Calculated properties

- Ba2BiO6Pa (R-3): r²SCAN formation energy -2.97 eV/atom
- Br6KV (C2/c): r²SCAN formation energy -1.06 eV/atom
- CN4Si2 (Aea2): r²SCAN+rVV10 formation energy -0.80 eV/atom
- Hf3O8Sn (P2): HSE formation energy -3.12 eV/atom
- Al2OsTc (P4/nmm): r²SCAN formation energy -0.51 eV/atom
- Cs2O2Sr (Ibam): r²SCAN formation energy -1.76 eV/atom
- In5La3Rh (P-62m): GGA-PBEsol formation energy -0.61 eV/atom
- AgCoF6Ra (F-43m): r²SCAN+U formation energy -2.61 eV/atom
- Ca2CeF4O2 (P-3m1): r²SCAN+rVV10 formation energy -4.08 eV/atom
- CuGaTi (P6_3/mmc): r²SCAN+rVV10 formation energy -0.39 eV/atom
- C2O2Pd3 (P-31m): r²SCAN+rVV10 formation energy -0.35 eV/atom
- K2NiF4-type Ca2GeO4 (I4/mmm): r²SCAN formation energy -2.70 eV/atom
- CrSe2Tl (P-3m1): r²SCAN formation energy -0.72 eV/atom
- H3HfTi (C2/m): r²SCAN formation energy -0.50 eV/atom
- Li3Au (P63/mmc): r²SCAN formation energy -0.37 eV/atom
- CaPdAl (Pbcm): r²SCAN formation energy -0.76 eV/atom
- OSc4Se5 (C2/m): r²SCAN+rVV10 formation energy -2.16 eV/atom
- O6PbTa2 (P4/m): HSE formation energy -2.58 eV/atom
- Ga3LiPd2 (P-3m1): r²SCAN formation energy -0.53 eV/atom
- CoF5Li3 (P2_1/c): r²SCAN+U formation energy -2.86 eV/atom
- B8Ca6La6O27 (Cm): r²SCAN formation energy -3.27 eV/atom
- Ni4P4V3 (Pm): r²SCAN formation energy -0.77 eV/atom
- NaAg(IO3)2 (R3): r²SCANh formation energy -0.57 eV/atom
- HK2NbO4 (Pc): r²SCAN formation energy -2.27 eV/atom